Simulation summary

At the PET-OMat-S (machine-learned potential) level, cubic RhRuZnZr (F-43m, no. 216) shows an E_f of -0.5 eV/atom.
According to GW (G0W0@HSE06), delafossite silver aluminium oxide (R-3m, no. 166) (-0.75% biaxial strain in the (10-10) plane) has a theoretical E_g (direct) of 4.064 eV.